Simulation summary

| Formula | Symmetry | System | Functional | Remark | Result |
|---|---|---|---|---|---|
| RbGeBr<sub>2</sub>Cl | P4/mmm | - | r2SCAN+rVV10 shifted to the HSE06 gap | - | refractive index at long wavelengths 2.62; electronic permittivity 6.85; refractive index at 589 nm 2.83; birefringence at long wavelengths 0.408; birefringence at 589 nm 0.364; onset of direct absorption at 1 per μm 0.78 eV |
| Ca<sub>2</sub>Ni<sub>7</sub> | R-3m | - | r2SCAN | - | formation energy -0.10 eV per atom |
| V<sub>3</sub>WMo<sub>8</sub> | Immm | - | r2SCAN | metallic, and in good metals electrons carry most of the heat | bulk over shear modulus 2.33; longitudinal sound speed 6.33 km/s; transverse sound speed 3.31 km/s; mean sound speed 3.70 km/s; Debye temperature 447 K; minimum lattice thermal conductivity 1.2 W/(m K) |
| CaYZnIn | F-43m | - | r2SCAN | - | nearest neighbours (Ca–In) 3.21 Å; nearest neighbours (Ca–Zn) 3.21 Å; nearest neighbours (Y–Zn) 3.21 Å |
| Zn6O(BO3)3(OH) | R3c | - | r2SCAN shifted to the HSE06 gap | - | onset of direct absorption at 1 per μm 4.98 eV; calculated onset above band gap 0.22 eV; onset of direct absorption at 10 per μm 6.08 eV; direct absorption at 589 nm 0.00 per μm; efficiency of an ideal solar cell 0.5 μm thick by direct absorption 0.0 % |
| Sr<sub>2</sub>Rh<sub>4</sub>Sn<sub>3</sub>Ge | P-4m2 | - | r2SCAN | - | elastic constant (C11) 138 GPa; elastic constant (C12) 80.1 GPa; elastic constant (C13) 87.2 GPa; elastic constant (C33) 132 GPa; elastic constant (C44) 34.4 GPa; elastic constant (C66) 33.7 GPa |
| Ni<sub>2</sub>InSn | Pmmn | - | r2SCAN | - | nearest neighbours (Ni–Ni) 2.51 Å; nearest neighbours (Ni–Sn) 2.58 Å; nearest neighbours (Ni–In) 2.65 Å |
| GdYF<sub>6</sub> | P-6 | - | r2SCAN | - | electron density of states mass 24 m_e; effective density of conduction states at 300 K 2.9e+21 per cm³; distance to the next conduction band of its spin 0.02 eV; distance to the conduction bottom of the other spin 2.14 eV; hole mass 12 m_e; hole density of states mass 9.1 m_e |
| Tl4ScBr7 | C2/m | - | r2SCAN+rVV10 shifted to the HSE06 gap | - | refractive index at 589 nm (at 25° from c) 2.17; refractive index at 589 nm (along b) 2.22; refractive index at 589 nm (at 40° from a) 2.28 |
| Sr<sub>5</sub>Br<sub>8</sub>Cl<sub>2</sub> | P4/n | - | r2SCAN+rVV10 | - | mean Bader charge (Sr) 1.61 e; mean Bader charge (Br) -0.80 e; mean Bader charge (Cl) -0.83 e |
| Ti3NiPt2GaAl2 | Amm2 | - | r2SCAN | - | electrons per atom (filled shells, Ga 4s) 1.2; band centre from the Fermi level (filled shells, Ga 4s) -7.26 eV; electrons per atom (filled shells, Ga 4p) 2.6; band centre from the Fermi level (filled shells, Ga 4p) -3.53 eV; electrons per atom (filled shells, Al 3p) 2.5; band centre from the Fermi level (filled shells, Al 3p) -3.52 eV |
| Cr<sub>5</sub>Ir<sub>6</sub>Ga | Immm | - | r2SCAN | - | electrons per atom (filled shells, Cr 3d) 4.9; band centre from the Fermi level (filled shells, Cr 3d) -2.10 eV; electrons per atom (filled shells, Ir 5d) 8.0; band centre from the Fermi level (filled shells, Ir 5d) -3.17 eV; electrons per atom (filled shells, Ga 4s) 1.2; band centre from the Fermi level (filled shells, Ga 4s) -7.54 eV |
| Mg4Nb2O9 | P-3c1 | - | r2SCAN | - | mean Bader charge (Mg) 1.76 e; mean Bader charge (Nb) 2.85 e; mean Bader charge (O) -1.42 e |
| BaSr<sub>2</sub>LaIr | P4/mmm | 193Ir Mössbauer spectrum | r2SCAN | - | isomer shift against Ir metal (Ir) 3.02 mm/s |
| ZrTiPd4 | Cmcm | - | r2SCAN | - | mean Bader charge (Zr) 1.68 e; mean Bader charge (Ti) 1.47 e; mean Bader charge (Pd) -0.79 e |
| La<sub>3</sub>BiO<sub>2</sub> | I4/mmm | - | r2SCAN | - | states at Fermi level with spin-orbit coupling 0.63 per eV per atom |